Simulation summary

Calculations on a Ni atom occupying a Ge lattice site in rutile GeO2 (P4_2/mnm) (-2 charge state, total spin 1, close to D2h) with r2SCAN on HSE06 geometries yield a net spin on all the Ge atoms of 0.02 electrons, a net spin on all the Ni atoms of 1.68 electrons and a net spin on all the O atoms of 0.30 electrons.
Calculations on Sb on Ge's site next to a vacancy of Ge in diamond-cubic Ge (Fd-3m) (at the measured lattice, charge -1, spin 1, about C3v symmetry) with PBEsol on HSE06 geometries (remark: the ground state is unsure; probably depends on the cell's size) yield a net spin on all the Ge atoms of 1.99 electrons and a net spin on all the Sb atoms of 0.01 electrons.